First-principles data

Within HSE06, a Se_O center in β-Ga2O3 (O site surrounded by 4 Ga atoms averaging 2.01 Å away, m_tot(q = +4) = 0 μB, m_tot(q = +3) = 1 μB, q = +3 not in its ground-state configuration) (remark: it has rearranged away from the named sites; one charge is never the lowest (negative U); an unsure charge correction) is found to have an E(3+/4+) - E_VBM of 2.29 eV and an E_CBM - E(3+/4+) of 1.91 eV.
Within DD-r2SCAN, a nearest-neighbor Vac_In–Al_Zn pair in InGaZnO4 (P2/m) (cation-ordered structure, In site coordinated by 6 O, average distance 2.19 Å, total magnetic moment 2 μB for q = 0 and 1 μB for q = -1) (remark: one charge is never the lowest (negative U); the same atoms are lower as another defect; the spin is unsure) is found to have an E(−/0) - E_VBM of 1.44 eV and an E_CBM - E(−/0) of 2.64 eV.
A nearest-neighbor In_Ge–Ga_Ge pair in Ge (net spin moment: 1 μB for charge -1, 0 μB for charge -2) was studied in r2SCAN (remark: a lower electronic state was found; the pair isn't bound at some charges; this method missed its lab check), where its E(2−/−) - E_VBM equals 0.27 eV and its E_CBM - E(2−/−) equals 0.17 eV.
Au on B's site in cubic BAs (F-43m) was studied in r2SCAN with HSE06 band edges (remark: spin-orbit coupling matters here, and is left out; less sure for a partly filled d or f shell; a charge may not be stable), where its E(2−/−) - E_VBM equals 1.65 eV and its E_CBM - E(2−/−) equals 0.18 eV.
A Fe_Hf center in hafnon (HfSiO4) (charge-state-specific ground-state geometry) was studied in r2SCAN (remark: not checked against measurements), where its E(2−/−) - E_VBM equals 3.61 eV, its pressure coefficient of ε(-1/-2) − EV equals 40 meV/GPa and its pressure coefficient of EC − ε(-1/-2) equals -16 meV/GPa.
Within HSE06, a nearest-neighbor Vac_O–Ge_Al pair in alpha-Al2O3 (R-3c) (net spin moment: 1 μB for charge +2, 0 μB for charge +1) (remark: one charge is never the lowest (negative U)) is found to have an E(+/2+) - E_VBM of 2.26 eV and an E_CBM - E(+/2+) of 5.86 eV.
Within DD-RSH-CAM, a H_S center in Zn4SeS3 (P-43m) (atomically ordered alloy) (remark: this method missed its lab check) is found to have an E(−/+) - E_VBM of 2.62 eV and an E_CBM - E(−/+) of 1.09 eV.
Within r2SCAN with HSE06 band edges, Fe on Y's site in cubic Y2O3 (Ia-3) (on the 8a site with 6 O neighbours at a mean 2.28 Å) (remark: less sure for a partly filled d or f shell; the host's gap may be too narrow; this method missed its lab check) is found to have an E(+/2+) - E_VBM of 1.15 eV, an E_CBM - E(+/2+) of 4.50 eV, an E(0/+) - E_VBM of 1.45 eV, an E_CBM - E(0/+) of 4.20 eV, an E(−/0) - E_VBM of 3.64 eV and an E_CBM - E(−/0) of 2.02 eV.
Within DD-RSH-CAM, a N_i center in GaAl3P4 (P-43m) (atomically ordered alloy) (remark: a lower state may be missing; this method missed its lab check) is found to have an E(0/+) - E_VBM of 0.47 eV, an E_CBM - E(0/+) of 1.98 eV, an E(−/0) - E_VBM of 1.60 eV and an E_CBM - E(−/0) of 0.85 eV.
Within DD-r2SCAN, a nearest-neighbor Cu_i–C_O pair in alpha-quartz SiO2 (P3221) (N↑ − N↓ equivalent to 1 μB at q = -2 and 0 μB at q = -3, higher-lying local minimum at q = -2) (remark: one charge is never the lowest (negative U); an unsure charge correction) is found to have an E(3−/2−) - E_VBM of 7.67 eV and an E_CBM - E(3−/2−) of 2.91 eV.
Se on O's site in rhombohedral YOF (R-3m) was studied in DD-RSH-CAM (remark: the host's gap may be too wide), where its E(0/2+) - E_VBM equals 3.35 eV and its E_CBM - E(0/2+) equals 5.18 eV.
Within r2SCAN, Ba on Hf's site next to Ta on Hf's site in monoclinic HfO2 (P21/c) (net spin 1 μB at charge +2 and 0 μB at charge +1) (remark: one charge would lose its carrier to a band; the host itself traps this carrier about as well; this method missed its lab check) is found to have an E(+/2+) - E_VBM of -0.08 eV and an E_CBM - E(+/2+) of 4.66 eV.
Fe substitutional at the Hf site of freestanding single-layer 1T-HfSe2 was studied in rev-vdW-DF2 (remark: a shallow level, mostly set by the cell's size; depends on the cell's size; such values missed their lab check), where its E(−/0) - E_VBM equals 0.19 eV, its E_CBM - E(−/0) equals 0.38 eV and its (0/-1) charge transition level relative to the vacuum level equals -5.50 eV.
Within r2SCAN+rVV10 on r2SCAN geometries, an extra Rh atom in amorphous Zn2SiO4 (mean over cells' lowest sites) (remark: not checked against measurements; a learned potential made the glass) is found to have an E(+/3+) - E_VBM of 1.08 eV, an E(0/+) - E_VBM of 2.29 eV and an E(−/0) - E_VBM of 2.41 eV.
Ir on Si's site in Si2CN4 (Aea2) was studied in r2SCAN with HSE06 band edges (remark: spin-orbit coupling matters here, and is left out; less sure for a partly filled d or f shell; a charge may not be stable; an unsure finite-size correction; the carriers may be the host's own; the host's gap may be too narrow), where its E(4−/3−) - E_VBM equals 5.50 eV and its E_CBM - E(4−/3−) equals 0.27 eV.
Within HSE06, a Hf_Mg center in MgZn3Se4 (P-43m) (atomically ordered alloy) (remark: spin-orbit coupling matters here, and is left out; less sure for a partly filled d or f shell; the host's gap may be too narrow) is found to have an E(+/2+) - E_VBM of 1.89 eV and an E_CBM - E(+/2+) of 0.75 eV.